[r2SCAN+rVV10] orthorhombic CoNiSi2 (Pmc21, orthorhombic): average DOS within approximately ±0.2 eV of the Fermi level = 0.312 states/eV per atom
[r2SCAN] hexagonal Hf6NiAs2 (P-62m, hexagonal), same cell size and shape as Ti6NiAs2: average DOS within approximately ±0.2 eV of the Fermi level = 0.557 states/eV per atom
[r2SCAN] tetragonal V3Rh2Pt (P4/mmm, tetragonal): average DOS within approximately ±0.2 eV of the Fermi level = 0.966 states/eV per atom, Voigt–Reuss–Hill shear modulus = 115.7 GPa, Young's modulus (Voigt–Reuss–Hill average) = 301.6 GPa, single-crystal elastic constant C11 = 481.2 GPa, single-crystal elastic constant C12 = 113.9 GPa, single-crystal elastic constant C13 = 174.3 GPa
[PBEsol] LaCo2Ga2 (P4/nmm): average DOS within approximately ±0.2 eV of the Fermi level = 0.652 states/eV per atom, Voigt–Reuss–Hill shear modulus = 36.65 GPa, Young's modulus (Voigt–Reuss–Hill average) = 99.62 GPa, single-crystal elastic constant C11 = 175.8 GPa, single-crystal elastic constant C12 = 76.20 GPa, single-crystal elastic constant C13 = 98.38 GPa
[r2SCAN+SOC] LaPdSi2 (Cmcm), +0.75% biaxial strain in the (001) plane: average DOS within approximately ±0.2 eV of the Fermi level = 0.375 states/eV per atom
[r2SCAN+rVV10] rhombohedral NbSnPtSe6 (R3, rhombohedral): average DOS within approximately ±0.2 eV of the Fermi level = 0.397 states/eV per atom
[PBEsol] MnFe2Al3 (P4/mmm): average DOS within approximately ±0.2 eV of the Fermi level = 0.963 states/eV per atom, spin polarization near the Fermi level = -68.51 %, Voigt–Reuss–Hill shear modulus = 100.3 GPa, Young's modulus (Voigt–Reuss–Hill average) = 252.9 GPa, single-crystal elastic constant C11 = 257.8 GPa, single-crystal elastic constant C12 = 131.6 GPa
[r2SCAN] tetragonal MgHfZrAg (P4mm, tetragonal): average DOS within approximately ±0.2 eV of the Fermi level = 0.383 states/eV per atom, avg. Fermi velocity vF = 5.075 10⁵ m/s
[PBEsol] monoclinic Rh7Sn3 (C2/m, monoclinic), [010] axis strained uniaxially by -3%: average DOS within approximately ±0.2 eV of the Fermi level = 0.664 states/eV per atom, strain energy = 7.766 meV per atom, uniaxial stress σ (positive in tension) = -5.158 GPa
[r2SCAN+D3(BJ)] trigonal Cu2AsCl (P3m1, trigonal), pressurized to 3 GPa: average DOS within approximately ±0.2 eV of the Fermi level = 0.359 states/eV per atom, avg. Fermi velocity vF = 5.156 10⁵ m/s
[TM] monoclinic Ta2Nb2C5 (Cm, monoclinic), (001) plane strained biaxially by +2.4%, remaining dimensions unchanged: average DOS within approximately ±0.2 eV of the Fermi level = 0.385 states/eV per atom
[LDA] Mg2HfPb (P4/mmm), +4.5% shear strain between [100] and [001]: average DOS within approximately ±0.2 eV of the Fermi level = 0.442 states/eV per atom, avg. Fermi velocity vF = 5.933 10⁵ m/s, strain energy = 6.937 meV per atom, shear stress τ = 2.366 GPa
[r2SCAN] cubic TiCo (Pm-3m, cubic), (110) plane strained biaxially by +2%, remaining dimensions unchanged: average DOS within approximately ±0.2 eV of the Fermi level = 0.558 states/eV per atom, avg. Fermi velocity vF = 4.270 10⁵ m/s, spin polarization near the Fermi level = 66.89 %, maximum local spin moment = 1.498 μB
[r2SCAN] tetragonal BAlPSb (P-4m2, tetragonal): average DOS within approximately ±0.2 eV of the Fermi level = 0.113 states/eV per atom, Voigt–Reuss–Hill shear modulus = 45.87 GPa, Young's modulus (Voigt–Reuss–Hill average) = 117.5 GPa, single-crystal elastic constant C11 = 144.4 GPa, single-crystal elastic constant C12 = 52.64 GPa, single-crystal elastic constant C13 = 60.54 GPa
[r2SCAN+D3(BJ)] Pt3SeS3Te2 (P3m1): average DOS within approximately ±0.2 eV of the Fermi level = 0.237 states/eV per atom
[r2SCAN] cubic CdSnBi2 (Fm-3m, cubic): average DOS within approximately ±0.2 eV of the Fermi level = 0.542 states/eV per atom, avg. Fermi velocity vF = 9.106 10⁵ m/s